Simulation summary

formula & symmetry & case & theory & remark & result \\
\hline
tausonite (O$_{3}$SrTi) & - & Ru substitutional on Ti & DFT-HSE06 & - & nearest-neighbour Ru–O distance, charge state +1 1.93 Å; Ru dopant offset from the lattice site at q = +1 0.00 Å; nearest-neighbour Ru–O distance, charge state 0 1.92 Å; Ru dopant offset from the lattice site at q = 0 0.00 Å; nearest-neighbour Ru–O distance, charge state -1 2.00 Å; Ru dopant offset from the lattice site at q = -1 0.00 Å \\
hafnon (HfO$_{4}$Si) & - & Ru interstitial & DFT-HSE06 & - & nearest-neighbour Ru–O distance, charge state -4 2.12 Å \\
baddeleyite-type HfO$_{2}$ & - & Ru substitutional on Hf & DFT-r2SCAN & - & nearest-neighbour Ru–O distance, charge state -4 2.06 Å; Ru dopant offset from the lattice site at q = -4 0.55 Å \\
N$_{2}$OSi$_{2}$ & Cmc2$_{1}$ & Ru substitutional on Si & DD-RSH-CAM & - & nearest-neighbour Ru–O distance, charge state +2 1.77 Å; Ru dopant offset from the lattice site at q = +2 0.10 Å; nearest-neighbour Ru–O distance, charge state +1 1.77 Å; Ru dopant offset from the lattice site at q = +1 0.15 Å; nearest-neighbour Ru–O distance, charge state 0 1.79 Å; Ru dopant offset from the lattice site at q = 0 0.21 Å \\
α-TeO2 & P41212 & interstitial Ru & DFT-HSE06 & this charge state isn't settled & nearest-neighbour Ru–O distance, charge state +5 1.74 Å; nearest-neighbour Ru–O distance, charge state +4 1.89 Å; nearest-neighbour Ru–O distance, charge state +3 1.93 Å; nearest-neighbour Ru–O distance, charge state +2 1.99 Å; nearest-neighbour Ru–O distance, charge state 0 2.06 Å; nearest-neighbour Ru–O distance, charge state -2 1.94 Å \\
tetragonal rutile O$_{2}$Sn & - & Ru substitutional on Sn & DFT-r2SCAN & - & nearest-neighbour Ru–O distance, charge state +1 1.96 Å; Ru dopant offset from the lattice site at q = +1 0.00 Å; nearest-neighbour Ru–O distance, charge state 0 1.99 Å; Ru dopant offset from the lattice site at q = 0 0.00 Å \\